[r²SCAN+SOC] LuCuAl (P-62m, hexagonal), (10-10) slab, 18.1 Å film: computed band-gap energy = 0.0 eV